Simulation summary

Within DFT (r2SCAN), cleavage along the (100) plane of cubic CdSe [F-43m, cubic] (complementary Se- and Cd-terminated surfaces, initial interplanar distance 1.53 Å at the cleavage plane) is found to have a rigid decohesion energy at an opening of 0.15 Å of 0.037 J m⁻², a rigid decohesion energy at an opening of 0.3 Å of 0.141 J m⁻², a rigid decohesion energy at an opening of 0.45 Å of 0.297 J m⁻², a rigid decohesion energy at an opening of 0.6 Å of 0.493 J m⁻², a rigid decohesion energy at an opening of 0.8 Å of 0.795 J m⁻² and a rigid decohesion energy at an opening of 0.97 Å of 1.066 J m⁻².
Within HSE06 ΔSCF on r²SCAN+rVV10 geometries, a surface O atom (bonded to 2 Si, and to Al of the adsorbate; 0.2 Å above the adsorbate-free surface's top heavy atom) beside intact adsorbed AlCl3 on siloxane-bridged bare (0001) termination of α-quartz SiO2 (at a coverage of 0.70/nm²) (remark: its lab check passed, but had no case like this) is found to have an O 1s core ionization energy (relative to the vacuum level of the surface with no adsorbate, calibrated using one experimental peak) of 539.55 eV and an O 1s binding energy shift relative to the substrate peak of 1.25 eV.
Within optB88-vdW//rev-vdW-DF2, the elementary step *BH → *B + *H on Rh(100) (remark: the same calculation in rev-vdW-DF2 missed its lab check; the saddle is mainly another motion than the bond's breaking) is found to have an activation energy (E_a) relative to the adsorbed reactant state of 0.01 eV.
Within r²SCAN molecular dynamics, the recoil ejection of Sr from the surface of bare tetragonal SrTiO3(001), SrO-ended (kick along the outward normal to the Sr atom, which has 8 Sr-O bonds to the surface and lies 0.19 Å below the highest atom, 1.21 nm² cell at 0 K, one trajectory after a recoil of 11.77 eV) is found to have a peak restoring force on Sr of 4.29 eV/Å, a height of the Sr atom above its initial position when the force peaks of 2.47 Å, an off-normal flight angle at the point of Sr escape of 1 deg, an in-plane kinetic energy of Sr on leaving the surface of 0.00 eV, an E_kin of the slab at the instant the ejected Sr clears the surface of 0.84 eV and a max atomic displacement (slab atoms, at the time of Sr escape) of 0.29 Å.
Within DD-r²SCAN + one-dimensional multiphonon theory with HSE06 coupling, Ru on Cd's site in zinc-blende CdTe [F-43m] (net spin 1 μB at charge +1 and 2 μB at charge 0, in a metastable form at charge 0) (remark: a lower electronic state was found; from an extrapolated curve; such values missed their lab check badly, and real capture can be far faster) is found to have a direct nonradiative multiphonon hole capture cross section at T = 300 K, initial charge state 0 of 7.3e-17 cm².
Within hybrid DFT (HSE06), interstitial hydrogen near the SiO2-on-Si0.75Ge0.25(110) interface, Si0.75Ge0.25 strained to Si (9.5 Å into the Si0.75Ge0.25 from interface 2, bonded to 2 Si at charge +1, bonded to 1 Si at charge -1, Fermi level at the VBM of Si0.75Ge0.25, against H2 molecules) (remark: one site in one model; not checked against measurements) is found to have a defect formation energy in charge state +1 of 1.10 eV, a defect formation energy in charge state 0 of 1.85 eV and a defect formation energy in charge state -1 of 2.06 eV.
polar orthorhombic (Pca21) HfO2 with S on 3.12% of the anion sites (stress-free, Hf32O62S2 cell, uniform polarization reversal through the tetragonal structure) was studied in DFT (PBEsol) (remark: the same calculation in r2SCAN+rVV10 missed its lab check; the tetragonal structure is distorted; real films switch at far lower fields), where its theoretical intrinsic coercivity from the steepest slope of the polarization-reversal path, forward equals 18.7 MV/cm and its intrinsic switching field from the maximum slope of the energy path, backward equals 20.1 MV/cm.
Within ωB97X-D3(BJ), the reactant complex of the gas-phase ligand exchange Cu(P(CH3)3)(acac) + SiH3N(CH3)2 → Cu(N(CH3)2)(P(CH3)3) + SiH3OC(CH3)(CHC(CH3)(O)) (singlet; acac: acetylacetonate) is found to have a Si-O internuclear distance for the bond formed in going from reactants to products of 3.77 Å and a Si–O Mayer BO (bond made in the reaction) of 0.00.